r²SCAN predicts that tungsten at the silicon position in tetragonal S2Si [I-42d] (1/8 substitution) has a lattice constant a of 5.556 Å, a c-axis length of 8.942 Å, a mean dopant-site bond length (CN = 4) of 2.249 Å and a change in average atomic volume of 3.279 %.
r²SCAN predicts that indium at the cadmium position (next to 2 S and 2 Se) in Cd4SSe2Te [Amm2] (12.5% In substitution) has a lattice constant a of 4.418 Å, a unit-cell parameter b of 8.778 Å, a c-axis length of 12.43 Å, a mean dopant-site bond length (CN = 4) of 2.718 Å and a change in average atomic volume of 2.072 %.
GGA-PBEsol gives tantalum at the yttrium position in Ir3NbY2 [P63/mmc] (1/12 substitution) a lattice constant a of 5.527 Å, a c-axis length of 8.245 Å, a mean dopant-site bond length (CN = 16) of 3.158 Å and a change in average atomic volume of -0.754 %.
r²SCAN predicts that Al3BaMg9 [C2/m] has a lattice constant a of 5.824 Å, a unit-cell parameter b of 14.39 Å and a c-axis length of 7.748 Å.
r²SCAN predicts that Pt substituting for Ga in rock-salt GaN [Fm-3m] (1 in 27) has a lattice constant a of 4.236 Å, a mean dopant-site bond length (CN = 6) of 2.109 Å and a change in average atomic volume of 1.341 %.
r²SCAN gives Br substituting for O (site 4 of 5) in Sr2Ta2O7 [Cmcm] (1 in 28) a lattice constant a of 3.954 Å, a unit-cell parameter b of 27.67 Å, a c-axis length of 5.782 Å, a mean dopant-site bond length (CN = 2) of 2.724 Å and a change in average atomic volume of 2.511 %.
r²SCAN gives Pb substituting for Sn in Sn6SiO8 [I-4m2] (1 in 12) a lattice constant a of 7.377 Å, a c-axis length of 10.27 Å, a mean dopant-site bond length (CN = 2) of 2.226 Å and a change in average atomic volume of 0.566 %.
r²SCAN predicts that In2AlNAs2 [I-4m2] has a lattice constant a of 3.961 Å, a c-axis length of 16.65 Å, a density ρ of 5.347 g/cc, a mean nearest-neighbour (NN) spacing of 2.344 Å and a minimum interatomic distance of 2.257 Å.